Calculated properties

Formula; Symmetry; Case; Method; Result; experiment
Hf2TiV2S10; P-3m1; -; GAM; "near-Fermi-level density of states (DOS, window half-width ≈ 0.4 eV) 0.367 states/eV per atom; degree of spin polarisation around E_F 76.46 %; largest single-site spin moment (m_max) 1.449 Bohr magnetons"; -
KTaO3; C2/c; Ca substituting for K, 1 in 8; DFT-r2SCAN; "total spin magnetic moment of the cell 1 Bohr magnetons; largest single-site spin moment (m_max) 0.209 Bohr magnetons"; -
Mo8CP3; P422; -; DFT-r2SCAN; "near-Fermi-level density of states (DOS, window half-width ≈ 0.4 eV) 0.673 states/eV per atom; ΔE_mix vs. I4/mcm Mo2P and I4/mcm Mo2C 43.90 meV/atom"; -
(001) cubic BaPdSn surface; P213; 10.6 Å thin film; AM05; near-Fermi-level density of states (DOS, window half-width ≈ 0.2 eV) 0.607 states/eV per atom; -
CaRh2P2; I4/mmm; As substituting for P, 25% As; WC; near-Fermi-level density of states (DOS, window half-width ≈ 0.4 eV) 0.571 states/eV per atom; -
(11-20) rhombohedral TaNiSi surface; R-3m; 3.9 Å thin film; r2SCAN+rVV10; electron work function 4.43 eV; -
orthorhombic ZnSe (zinc monoselenide); Pmmn; (010) face, 6.1 Å thin film; DFT-PBEsol; VBM depth below vacuum 5.72 eV; ZnSe (F-43m): ionisation energy 6.82 eV (vacuum-cleaved surface)
(100) tetragonal Zr2PdH2 surface; I4/mmm; 9.5 Å thin film; DFT-PBEsol; computed band-gap energy 0.00 eV; -
hexagonal Sc3NiPtCu3; P-62c; -; PET-OMat-S (machine-learned potential); compression modulus 100 GPa; -
RhNi3Al4; P4/mmm; Mn substituting for Ni (site 1 of 2), 1 in 12; N12; ΔE_sub 0.79 eV; -
(11-20) rhombohedral Mg2Au4AgAl surface; R-3m; 11.4 Å thin film; DFT-PBEsol; near-Fermi-level density of states (DOS, window half-width ≈ 0.2 eV) 0.315 states/eV per atom; -
cubic MgLaAgIn; F-43m; -; PET-MAD-S 1.6 (machine-learned potential); lowest q = 0 optical phonon frequency ν_opt (minus sign if imaginary) 67.01 cm-1; -